First-principles data

HSE06, with the vacuum from r2SCAN+rVV10 predicts that the (001) surface of V2O5·3H2O (space group C2) has an electron affinity χ of the lowest-energy surface calculated with HSE06 of 6.64 eV.
HSE06, with the vacuum from r2SCAN+rVV10 predicts that the (100) face of TlBi$_{5}$B$_{10}$O$_{24}$ (space group P2$_{1}$, monoclinic) has an electron affinity χ of the lowest-energy surface calculated with HSE06 of 5.45 eV.
HSE06, with the vacuum from r2SCAN+rVV10 predicts that the (001) face of Hg$_{3}$Al$_{2}$Sn$_{6}$I$_{16}$Cl$_{8}$ (space group P-1, triclinic) has an electron affinity χ of the lowest-energy surface calculated with HSE06 of 5.58 eV.
HSE06, with the vacuum from r2SCAN+rVV10 gives the (01-12) face of LiAgF$_{6}$ (space group R-3, rhombohedral) an electron affinity χ of the lowest-energy surface calculated with HSE06 of 8.36 eV.